First-principles data

According to r2SCAN+rVV10, HfAs2O6F2 [No. 164] has a theoretical band gap of 4.6 eV. According to HSE06 hybrid DFT, delafossite CuGaO2 has a lattice constant a of 2.984 Å, a unit-cell edge length c of 17.18 Å, a mass density of 6.216 g/cm3 and a mean nearest-neighbour (NN) spacing of 1.893 Å. Measurements on CuGaO2 (R-3m) find a = 2.977, c = 17.171 Å (delafossite) and a density of 6.034 g/cm³ (X-ray).